formula & space group & method & remark & directional harmonic mean hole mass ⟨1/m_h*⟩⁻¹ [m0] \\
\hline
O6PbSrTiZr & I-4 & DFT-PBEsol & doubtful & 1.143 \\
SnPtS4 & P2/m & PBE+D3(BJ) & - & 0.484 \\